GaAu, (001) slab, ≈13 Å thick, Ga → Sn substitution at the outermost Ga sites by RPBE => calculated band-gap energy 0.00 eV
SnSiGe2 [P-4m2] by GFN1-xTB (tight binding) => Θ_D (elastic) 271.3 K
SnPt3S4Se4 [P2/m], neutral S-on-Pt antisite (site 3 of 3), 24-atom cell by PBE => calculated E_LUMO − E_HOMO 0.000 eV
(001)-oriented β-La surface, 5.1 Å thick by r²SCAN => work function φ 2.63 eV [lab value: La (phase not stated): work function = 3.3 eV (thermionic)]
CsRbSb2O6 [Fm-3m] by r²SCAN => volume per atom 13.6 Å3/atom
WMoS2Se2 [Pm], sheet, 2 layers by PBE0@PBE (remark: doubtful) => E_vac − E_CBM 2.89 eV
CSi3 [No. 156], neutral vacancy on the Si sublattice (V_Si) (next to 3 C), simulation box of 36 atoms by r²SCAN => average outward breathing displacement of the defect's nearest neighbours 0.018 Å, largest host-atom relaxation distance 2.089 Å
(11-20)-oriented ordered ZnS0.8Se0.2 surface [No. 160], 7.8 Å thick by PBE => E_vac − E_CBM 3.72 eV
W4Nb [No. 139], neutral vacancy on the W sublattice (V_W) (next to 8 W), 25-atom cell, W-rich growth conditions by PBEsol => defect formation enthalpy ΔH_f 4.38 eV
FeAsS [P21/c], (100) surface, 15.6 Å film by PBE (remark: doubtful: it includes the strain energy of another functional's geometry) => surface formation energy 1.07 J m⁻²
(100)-oriented ordered In0.2Al0.8Sb surface [No. 44], 8.9 Å thick by vdW-DF-cx (remark: doubtful: it includes the strain energy of another functional's geometry) => surface formation energy 0.67 J m⁻²
BaZnOS [Cmcm], (100) surface, 9.8 Å film by SevenNet-l3i5 (machine-learned potential) => surface formation energy 0.55 J m⁻²
(010)-oriented ReW3 surface [No. 71], 6.6 Å thick by PBEsol => electronic density of states near the Fermi level (within about 0.2 eV) 0.801 states/eV per atom
(100)-oriented ordered Sn0.5Si0.5O2 surface [No. 82], 5.3 Å thick by PBE => average nearest-neighbor distance ⟨d_NN⟩ 1.717 Å, film thickness measured between the outermost atomic centers 2.576 Å, separation of the closest pair of atoms 1.665 Å
Mo2S3Se [Cm] by PET-MAD-S 1.6 (machine-learned potential) (remark: doubtful: it includes the strain energy of another functional's geometry) => ΔH_f -0.92 eV per atom
Hf5ZrC6 [No. 12] by PET-MAD-S 1.6 (machine-learned potential) => bulk modulus B_0 215 GPa